First-principles data

Task: estimate the PET-MAD-S 1.6 (machine-learned potential) result for AgAl3TaTi (space group Amm2, no. 38).
Answer: compression modulus 118 GPa

Q: What does GGA-PBEsol give for Bi4Pt4Sc3Y (space group P-43m, no. 215)?
A: The compression modulus is 107 GPa.

Task: estimate the GGA-PBE result for Nb3P4Ta (space group C2, no. 5).
Answer: compression modulus 192 GPa

Q: What does SevenNet-0 (machine-learned potential) give for CoFe2Pd (space group P4/mmm, no. 123)?
A: The compression modulus is 141 GPa.

Q: What does PET-OMAD-S (machine-learned potential) give for Ba3Ge2Pb7 (space group C2/m, no. 12)?
A: The compression modulus is 31 GPa.

Task: estimate the PET-MAD-S 1.6+D3(BJ) (machine-learned potential) result for Pt4Tl2Bi3I3 (space group Cm).
Answer: compression modulus 29 GPa

Task: estimate the PET-MAD-S 1.6 (machine-learned potential) result for AuGaS3 (space group Cc, no. 9).
Answer: compression modulus 32 GPa

Task: estimate the SevenNet-l3i5+D3(BJ) (machine-learned potential) result for Bi4S3Se3 (space group P2/m, no. 10).
Answer: compression modulus 30 GPa

Q: What does PET-OMAD-S (machine-learned potential) give for BiCu2S4Sb (space group Pmn2_1, no. 31)?
A: The compression modulus is 57 GPa.

Task: estimate the GGA-PBE result for PS3Y4 (space group Pm-3m, no. 221).
Answer: compression modulus 93 GPa

Q: What does MACE-MPA-0 (machine-learned potential) give for Al2BiNi12Sb (space group Fmm2, no. 42)?
A: The compression modulus is 164 GPa.

Q: What does MACE-MPA-0 (machine-learned potential) give for GePb3Si8 (space group Cm, no. 8)?
A: The compression modulus is 61 GPa.